{"formula": "trigonal NbTi₄ZrN₆", "sg": "P3m1", "case": "neutral vacant nitrogen site (site 3 of 6), pure-element reservoirs, 48-atom supercell", "xc": "r²SCAN+SOC", "remark": "doubtful: the cells may differ in a second way, such as a distortion that only some of them made, so their differences needn't come from the stated change", "E_form [eV]": 3.0}
{"formula": "rhombohedral ordered ScTe₀.₅S₀.₅", "sg": "R3m", "case": "neutral vacant sulfur site, pure-element reservoirs, 28-atom supercell", "xc": "mBEEF", "remark": "doubtful: it includes the strain energy of another functional's geometry", "E_form [eV]": 4.7}
{"formula": "hexagonal CuSc₆Te₂", "sg": "P-62m", "case": "neutral vacant tellurium site, pure-element reservoirs, 27-atom supercell", "xc": "HSE06", "remark": "doubtful: it includes the strain energy of another functional's geometry", "E_form [eV]": 4.5}
{"formula": "Cd7HgS4Se4", "sg": "P1", "case": "neutral S vacancy (site 2 of 4), 32-atom cell, from the pure elements", "xc": "r2SCAN", "E_form [eV]": 2.2}
{"formula": "Zr2Ti2NbN5", "sg": "R3m", "case": "neutral Nb-on-Zr antisite (site 1 of 2), 40-atom cell, from the pure elements", "xc": "r2SCAN", "E_form [eV]": 1.3}
{"formula": "hexagonal Pd₆BaSb₄", "sg": "P-6m2", "case": "neutral vacant antimony site (6-fold site), pure-element reservoirs, 33-atom supercell", "xc": "r²SCAN+D3(BJ)-ATM", "E_form [eV]": 1.6}
{"formula": "Sc5In2AlN8", "sg": "C222", "case": "neutral Al-on-In antisite, 48-atom cell, from the pure elements", "xc": "HSE06", "remark": "doubtful: it includes the strain energy of another functional's geometry", "E_form [eV]": -2.8}
{"formula": "rhombohedral Mo₃Ta₄", "sg": "R-3m", "case": "neutral molybdenum on the tantalum site (site 2 of 2), Mo-rich limit, 28-atom supercell", "xc": "rMS-RPBEl", "remark": "doubtful: it includes the strain energy of another functional's geometry", "E_form [eV]": -0.1}
{"formula": "orthorhombic gallium tantalate", "sg": "Pnc2", "case": "neutral gallium on the tantalum site, pure-element reservoirs, 24-atom supercell", "xc": "GAM", "remark": "doubtful: it includes the strain energy of another functional's geometry", "E_form [eV]": 6.5}
{"formula": "InAl2As2Sb", "sg": "P3m1", "case": "neutral Sb vacancy (next to 1 Al and 3 In), 48-atom cell, from the pure elements", "xc": "PET-OMat-S (machine-learned potential)", "E_form [eV]": 0.6}
{"formula": "Nb4NiP", "sg": "P4/mcc", "case": "neutral O interstitial, 24-atom cell, from the pure elements", "xc": "r²SCAN+rVV10", "E_form [eV]": -2.3}
{"formula": "Cs2RhF4Cl2", "sg": "I4/mmm", "case": "neutral Cl vacancy, 36-atom cell, from the pure elements", "xc": "PET-OMat-S+D3(BJ) (machine-learned potential)", "E_form [eV]": 1.7}
{"formula": "rhombohedral ordered Cd₀.₈₇₅Zn₀.₁₂₅Se₀.₁₂₅Te₀.₈₇₅", "sg": "R3m", "case": "neutral vacant tellurium site (site 6 of 7), pure-element reservoirs, 48-atom supercell", "xc": "vdW-DF3-opt2", "remark": "doubtful: it includes the strain energy of another functional's geometry", "E_form [eV]": 2.3}
{"formula": "tetragonal AlZnBa₄", "sg": "P4/mmm", "case": "neutral native aluminum interstitial, pure-element reservoirs, 24-atom supercell", "xc": "MACE-MPA-0 (machine-learned potential)", "E_form [eV]": 0.5}
{"formula": "ScHf2Ga9", "sg": "P4/mmm", "case": "neutral Ga-on-Sc antisite, 48-atom cell, from the pure elements", "xc": "PBEsol", "E_form [eV]": 3.1}
{"formula": "HfOsP", "sg": "P31m", "case": "neutral Os-on-Hf antisite, 27-atom cell, from the pure elements", "xc": "PBEsol", "E_form [eV]": 3.2}
{"formula": "tetragonal AlGaTi", "sg": "I4₁/amd", "case": "neutral titanium on the aluminum site, pure-element reservoirs, 24-atom supercell", "xc": "LDA", "remark": "doubtful: it includes the strain energy of another functional's geometry", "E_form [eV]": 0.6}
{"formula": "RuNiGe4", "sg": "Fmmm", "case": "neutral Ru vacancy, 24-atom cell, from the pure elements", "xc": "r2SCAN", "E_form [eV]": 1.6}
{"formula": "orthorhombic InSc₄Y₂N₇", "sg": "Imm2", "case": "neutral indium on the yttrium site (site 2 of 2), pure-element reservoirs, 28-atom supercell", "xc": "LDA", "remark": "doubtful: it includes the strain energy of another functional's geometry", "E_form [eV]": 4.3}
{"formula": "tetragonal ordered Ta₀.₅Nb₀.₅W₂Mo", "sg": "P-4m2", "case": "neutral vacant tungsten site (site 1 of 3), pure-element reservoirs, 32-atom supercell", "xc": "HSE06", "remark": "doubtful: it includes the strain energy of another functional's geometry", "E_form [eV]": 6.0}
{"formula": "monoclinic PbTiSr₂O₆", "sg": "P2₁/c", "case": "neutral vacant oxygen site (site 1 of 3), pure-element reservoirs, 40-atom supercell", "xc": "BEEF-vdW", "remark": "doubtful: it includes the strain energy of another functional's geometry", "E_form [eV]": 2.1}
{"formula": "monoclinic ordered HfS₀.₅Se₁.₂₅Te₀.₂₅", "sg": "Pm", "case": "neutral vacant selenium site (site 2 of 5), pure-element reservoirs, 48-atom supercell", "xc": "MACE-MPA-0+D3(BJ) (machine-learned potential)", "E_form [eV]": 3.1}
{"formula": "Ca2Au3Sn2", "sg": "C2/m", "case": "neutral Ca vacancy (next to 7 Au, 1 Ca and 6 Sn), 42-atom cell, from the pure elements", "xc": "PBEsol", "remark": "doubtful", "E_form [eV]": 2.6}
{"formula": "monoclinic ordered InP₀.₅Sb₀.₅", "sg": "Pm", "case": "neutral vacant antimony site (site 2 of 3), pure-element reservoirs, 24-atom supercell", "xc": "HSE06", "remark": "doubtful: it includes the strain energy of another functional's geometry", "E_form [eV]": 2.8}
{"formula": "rhombohedral VTa₄HfC₄", "sg": "R-3m", "case": "neutral vanadium on the hafnium site, pure-element reservoirs, 40-atom supercell", "xc": "r²SCAN+D3(BJ)-ATM+SOC", "remark": "doubtful: it includes the strain energy of another functional's geometry", "E_form [eV]": 1.6}
{"formula": "tetragonal ZnWNb₁₄", "sg": "P4/mmm", "case": "neutral vacant niobium site (site 3 of 5), pure-element reservoirs, 32-atom supercell", "xc": "r2SCAN", "E_form [eV]": 2.2}
{"formula": "monoclinic ordered In₀.₈₇₅Ga₀.₁₂₅Se₀.₈₇₅S₀.₁₂₅", "sg": "Pm", "case": "neutral vacant indium site (site 6 of 7), pure-element reservoirs, 32-atom supercell", "xc": "HSE06+D3(BJ)", "remark": "doubtful: it includes the strain energy of another functional's geometry", "E_form [eV]": 3.0}
{"formula": "trigonal ordered Sc₀.₂₅In₀.₃₇₅Ga₀.₃₇₅N", "sg": "P3m1", "case": "neutral vacant indium site (site 1 of 3), pure-element reservoirs, 48-atom supercell", "xc": "PET-OMat-S (machine-learned potential)", "E_form [eV]": 5.9}
{"formula": "trigonal ordered Mg₀.₁₂₅Zn₀.₈₇₅S₀.₈₇₅Se₀.₁₂₅", "sg": "P3m1", "case": "neutral vacant zinc site (site 2 of 7), pure-element reservoirs, 48-atom supercell", "xc": "PBEsol+D3(BJ)", "remark": "doubtful: it includes the strain energy of another functional's geometry", "E_form [eV]": 4.0}
{"formula": "rhombohedral Sc₃Y₅As₈", "sg": "R-3m", "case": "neutral scandium on the yttrium site (site 2 of 3), pure-element reservoirs, 32-atom supercell", "xc": "HSE06", "remark": "doubtful: it includes the strain energy of another functional's geometry", "E_form [eV]": 0.4}
{"formula": "Ca2InBi5", "sg": "I4/mmm", "case": "neutral In-on-Bi antisite (next to 8 Bi and 4 Ca), 32-atom cell, from the pure elements", "xc": "TM", "remark": "doubtful: it includes the strain energy of another functional's geometry", "E_form [eV]": 0.1}
{"formula": "monoclinic Sn₃Si₅C₃Ge₅", "sg": "Pm", "case": "neutral carbon on the germanium site (site 2 of 5), pure-element reservoirs, 32-atom supercell", "xc": "r²SCAN+SOC", "remark": "doubtful: it includes the strain energy of another functional's geometry", "E_form [eV]": 1.7}